Computed values

- MgRuSn4 in I4/mcm, +1.2% (001) biaxial strain: PET-OMat-S (machine-learned potential) energy relative to the unstrained structure 2.997 meV per atom, mean in-plane stress (negative in compression) 1.769 GPa
- CrMnO4 in Cmmm: DFT (PBE) ΔEf -1.78 eV per atom
- HgTiNSb in P3m1: DFT (r2SCAN) (remark: doubtful) electronic density of states near the Fermi level (within about 0.2 eV) 0.098 states/eV per atom
- MgCdSn2O6 in Cm: PBE0 theoretical band-gap energy 3.39 eV